H-terminated Si(001)-(2×1) with nonrebonded SB steps, reaction H* + H* → H2(g) (recombinative desorption) at two neighbouring atoms of a step's edge (Ge-H and Ge-H), 4.73 nm² cell / transition-state theory on r2SCAN+rVV10 (remark: this method missed its lab check on barriers; a spin crossing wasn't calculated; a state with two lone dangling bonds may have a lower, spin-polarized form) / log₁₀ of the first-order rate constant for barrier crossing at 400 °C, in s⁻¹ -0.5 / log₁₀ of the first-order rate constant for barrier crossing at 600 °C, in s⁻¹ 2.8 / log₁₀ of the first-order rate constant for barrier crossing at 800 °C, in s⁻¹ 4.9 / log₁₀ of the first-order rate constant for barrier crossing at 1000 °C, in s⁻¹ 6.3
ZnSe (F-43m), 30° Shockley partial, Burgers vector 1/6⟨112⟩, line along ⟨110⟩, glide plane (111), core structure: glide set, unreconstructed, dipole array with cores 19 Å apart / dielectric-dependent r2SCAN hybrid on r2SCAN geometries (remark: the same calculation in r2SCAN missed its lab check) / relative core energy ΔE_core (vs the r2SCAN ground-state core, mean of Se and Zn cores) 0.001 eV/Å